Simulation summary

Calculations on interfacial B in the Mo(110)/Ti-TiN(111) coincidence interface (Ti-terminated TiN) (one impurity atom per 0.98 nm², near-coincidence match of 14:13 surface cells, in-plane rotation 0.8°, misfit accommodated by straining TiN 0.2% and -2.7%) with r2SCAN (remark: this method missed its lab check; an idealized interface, with no sites tried inside the TiN) yield a Rice-Wang change in the work of separation per solute atom (negative if embrittling) (solute on the TiN fracture surface) of 0.86 eV and a change in the work of separation per area (solute on the TiN fracture surface) of 0.14 J/m².
With RPBE, we obtain for In at the Mo Σ3 (112) symmetric tilt GB with [1-10] tilt axis (bcc) (A = 0.73 nm² per solute) (remark: only its sign in r2SCAN was checked against measurements) a Rice-Wang change in the work of separation per solute atom (negative if embrittling) (solute at its most stable site on either fracture surface) of -2.04 eV.
With PBEsol, we obtain for interstitial C at the coincidence interface of tetragonal WSi2(110) with Ti-terminated TiN(111) (one solute atom per 0.71 nm², matched at 4:9 surface cells, rotated by 0.2°, TiN strained by 1.2% and 0.4%) (remark: the same calculation in r2SCAN missed its lab check; an idealized interface, with no sites tried inside the TiN; the conductor would break within itself first) a Rice-Wang change in the work of separation per solute atom (negative if embrittling) (solute on the WSi2 fracture surface) of -0.66 eV.
Calculations on interstitial C at the coincidence interface of Al-terminated θ-CuAl2(001) with two sheets of graphene (one solute atom per 1.08 nm², matched at 3:20 surface cells, rotated by 15°, graphene strained by 3.5% and -0.4%) with r2SCAN+rVV10 (remark: the same calculation in r2SCAN missed its lab check; an idealized interface, with no sites tried inside the graphene; may not be fully relaxed) yield a Rice-Wang change in the work of separation per solute atom (negative if embrittling) (solute on the CuAl2 fracture surface) of -0.07 eV and a change in the work of separation per area (solute on the CuAl2 fracture surface) of -0.01 J/m².
Calculations on Cl substituting for Si at the coincidence interface of C54 TiSi2(001) with Ru(0001) (0.79 nm²/solute atom, surface cells 1:3, twist θ = 29.9°, ε(Ru) = 2% and 1.4%, a < b < c) with PBEsol (remark: the same calculation in r2SCAN missed its lab check; an idealized interface, with no sites tried inside the Ru; a lower, rearranged form isn't counted; the conductor would break within itself first) yield a Rice-Wang change in the work of separation per solute atom (negative if embrittling) (solute on the TiSi2 fracture surface) of -1.77 eV.
Calculations on H-doped Σ11 (113)[1-10] symmetric tilt grain boundary in fcc Rh (A = 0.84 nm² per solute) with r2SCAN (remark: only its sign was checked against measurements) yield a Rice-Wang change in the work of separation per solute atom (negative if embrittling) (solute left where the cleavage finds it) of -0.74 eV and a change in the work of separation per area (solute left where the cleavage finds it) of -0.14 J/m².
With RPBE, we obtain for the Cu(111)/Si-terminated 3C-SiC(111) coincidence interface containing Zr (one impurity atom per 0.72 nm², near-coincidence match of 13:9 surface cells, in-plane rotation 13.9°, misfit accommodated by straining SiC -1.4% and -1.4%) (remark: the same calculation in r2SCAN missed its lab check; an idealized interface, with no sites tried inside the SiC; the conductor would break within itself first) a Rice-Wang change in the work of separation per solute atom (negative if embrittling) (solute on the Cu fracture surface) of 1.04 eV.
Calculations on Zr substituting for Al at the Σ5 (310)[001] symmetric tilt grain boundary in NiAl with the CsCl structure (A = 0.78 nm² per solute) with PBEsol (remark: not checked against measurements) yield a Rice-Wang change in the work of separation per solute atom (negative if embrittling) (solute at its most stable site on either fracture surface) of 0.04 eV.